First-principles data

lattice diffusion of Nb in fcc Ir / RPBE (remark: the same calculation in r2SCAN missed its lab check) / energy of the substitutional Nb above the most stable state of Nb there: 0.00 eV / energy of the pair of substitutional Nb and a vacancy on Ir sites above the most stable state of Nb there: 1.47 eV